First-principles data

r2SCAN run on strontium nickel oxide (SrNi4O8) (R-3m, #166), substitutional silicon on the oxygen site (site 1 of 2), 1 in 16 finished: density of states within about 0.4 eV of the Fermi energy = 0.265 states/eV per atom, spin polarization near the Fermi level = 87.08 %, net magnetic moment of the simulation cell (spin only) = 10 Bohr magnetons, maximum spin magnetic moment on a single atom = 1.364 Bohr magnetons
r2SCAN run on Zr2Ru3NiSi2Ge (Amm2, #38) finished: calculated density = 8.222 g/cm³, average nearest-neighbour interatomic distance = 2.494 Å, cell parameter a = 3.823 Å, length of lattice vector b = 10.72 Å, c = 6.636 Å, average bond length from Si to its 9 closest atoms = 2.619 Å
PBEsol run on vanadium manganese gallium carbide (VMnGaC) (P-3m1, #164), neutral nitrogen in an interstitial position, 32-atom cell (remark: doubtful) finished: net magnetic moment of the simulation cell (spin only) = 15.97 Bohr magnetons
r2SCAN+D3(BJ) run on 2H-MoSe2, substitutional calcium on the molybdenum site, 5.56% Ca finished: cell parameter a = 3.343 Å, c = 12.91 Å, mean dopant-site bond length (CN = 6) = 2.732 Å, per-atom volume change ΔV/V0 = 1.752 %
LDA run on Mn2SCl2 (C2/m), neutral Mn vacancy, 30-atom cell finished: net magnetic moment of the simulation cell (spin only) = 3 Bohr magnetons, maximum spin magnetic moment on a single atom = 4.617 Bohr magnetons
r2SCAN run on B20 RuGe, substitutional chromium on the ruthenium site, 1 in 16 finished: computed energy gap between occupied and unoccupied states = 0.000 eV
SevenNet-l3i5 (machine-learned potential) run on CuSnSbSe3 (001) (P21/m, #11), 8.7 Å film finished: surface formation energy = 0.1 J m⁻²
r2SCAN run on Y4Ag intermetallic (I4/m, #87), neutral silver vacancy, 25-atom cell finished: density of states within about 0.4 eV of the Fermi energy = 1.320 states/eV per atom
LDA run on TiAuAl intermetallic (P-6m2, #187), (11-20) surface plane, 10.9 Å film finished: work function Φ = 4.8 eV
r2SCAN run on Ba3Tm2O5Cl2 (I4/mmm), Br substituting for Cl, 1 in 4 finished: net magnetic moment of the simulation cell (spin only) = 8 Bohr magnetons, maximum spin magnetic moment on a single atom = 1.875 Bohr magnetons
HSE06 run on ScPd2Zn3 intermetallic (P6/mmm, #191) finished: C33 = 223.8 GPa, C44 = 42.14 GPa, isotropic Poisson ratio (VRH) = 0.332
PBEsol+D3(BJ)-ATM run on strontium rhodium antimonide (Sr6RhSb2), thin film exposing the (10-10) face, about 8 Å thick (on the ordered crystal's own axes), with Na for the outermost Sr finished: density of states within about 0.2 eV of the Fermi energy = 0.466 states/eV per atom
HSE06 run on TiRuIrSn intermetallic (Imm2, #44) finished: volume per atom = 15 Å³ per atom
HSE06 run on gallium tantalum oxide (GaTaO4) (C2/m, #12), (100) surface plane, 12.0 Å film finished: CBM depth below vacuum = 2.4 eV
PBEsol run on copper nickel zinc germanide (CuNiZn2Ge) (P2/m, #10) finished: formation energy per atom = -0.1 eV per atom
PBEsol run on FeSb2Se4 (P-1, #2), substitutional bromine on the selenium site (site 2 of 4), 1 in 16 (remark: not the ground state; doubtful: the cells may differ in a second way, such as a distortion that only some of them made, so their differences needn't come from the stated change) finished: density of states within about 0.4 eV of the Fermi energy = 0.361 states/eV per atom, spin polarization near the Fermi level = -62.77 %, net magnetic moment of the simulation cell (spin only) = 14.97 Bohr magnetons, maximum spin magnetic moment on a single atom = 3.122 Bohr magnetons